tetragonal CsKP$_2$Yb$_2$ (P4mm); r2SCAN+rVV10; mean atomic volume: 32 Å³/atom
monoclinic O$_2$SbSr$_2$Te$_2$ (C2/m); r2SCAN+rVV10; interband ε$_2$ at 3 eV: 6.0; interband ε$_2$ at 5 eV: 6.5
orthorhombic GeInPt$_4$Sc$_2$ (Amm2); r2SCAN; density of states at the Fermi level with spin-orbit coupling: 0.30 per eV per atom
triclinic Cu$_7$Ni$_4$Rh (P$\bar{1}$); r2SCAN; mean atoms-in-molecules (AIM) basin volume for Ni: 11.2 Å^3; mean atoms-in-molecules (AIM) basin volume for Rh: 15.0 Å^3; mean atoms-in-molecules (AIM) basin volume for Cu: 10.9 Å^3
monoclinic Ba$_6$Cl$_2$SSe$_3$ (C2/m); r2SCAN+rVV10; resistivity–mean free path product along the worst axis: 34.1 ×10⁻¹⁶ Ω m²
trigonal Cs$_3$F$_9$K$_2$Np (P$\bar{3}$m1); r2SCAN+U; magnitude of m$_s$(Np) with SOC: 2.45 μB; total spin mag. moment incl. SO coupling: 2.87 μB per formula unit
In$_2$Ni$_3$Se$_2$ shandite; r2SCAN; ratio of absorption cross-section to particle volume for a small sphere suspended in water at wavelengths of 400 to 700 nm: 14 μm²/μm³; ratio of absorption cross-section to particle volume for a small sphere suspended in water at wavelengths of 700 to 1350 nm: 8.1 μm²/μm³
tetragonal CuNi$_2$ (I4/mmm); r2SCAN; electric field gradient V$_{zz}$ at Ni: 0.59 ×10²¹ V/m²; Ni-site field-gradient asymmetry parameter: 0.00; absolute value of eQV_zz/h at the nickel nucleus: 2.33 MHz; Ni NQR frequency ν$_{NQR}$ (highest line): 1.16 MHz; electric field gradient V$_{zz}$ at Cu: -0.30 ×10²¹ V/m²; Cu-site field-gradient asymmetry parameter: 0.00
tetragonal Al$_2$CaPtSi (I4mm); r2SCAN; mean atomic volume: 18 Å³/atom
monoclinic BaCuO$_6$Os (C2); r2SCAN shifted to the HSE06 gap; long-wavelength limit of the optical refractive index n$_∞$: 2.78; ion-clamped dielectric constant: 7.75; index of refraction at 589 nm: 2.56; Δn(λ → ∞): 0.810; optical birefringence at 589 nm: 1.052; direct absorption edge (α = 1 μm⁻¹): 1.38 eV
rhombohedral Ni$_3$O$_{24}$P$_6$Sb$_2$Ti (R3); r2SCAN+U; effective mass of electrons in the (001) plane: 2.5 mₑ; electron mass parallel to the c-axis: 1.6 mₑ
monoclinic Br$_6$K$_2$NaY (P2$_1$/c); r2SCAN + spin-orbit coupling; energy separation of the spin-split valence bands: 0.00 meV; k-linear spin-splitting coefficient of the valence band: 0.00 eV Å; conduction band spin-splitting energy: 0.00 meV; conduction-band spin-splitting constant α: 0.00 eV Å